First-principles data

| compound | symmetry | case | functional | result |
|---|---|---|---|---|
| hexagonal LaNbSi3 | P63/mmc | neutral niobium vacancy (V_Nb), 30-atom host supercell | DFT (r2SCAN) | average displacement of first-nearest-neighbor atoms away from the defect site -0.029 Å; maximum change in position of a host atom 0.036 Å |
| (1 0 1) tetragonal Hf4ZnGa surface | P4/mcc | 8.1 Å thick film | DFT (r2SCAN) | vacuum work function 3.73 eV |